[HSE06 on r²SCAN geometries] amorphous InGaZnO4 cooled from the melt at 270 K/ps, Zn atom (bonded to 4 O; to 5 O without the defect; 2.23 Å from the defect) at an O vacancy (charge 0; the missing O was bonded to 2 In, 1 Ga and 1 Zn; nearest metals Ga at 1.5 Å, Zn at 2.2 Å, In at 2.3 Å, In at 2.8 Å and Ga at 3.3 Å) (remark: such values missed their lab check; a learned potential made the glass): QCC C_Q for Zn-67 = 28.5 MHz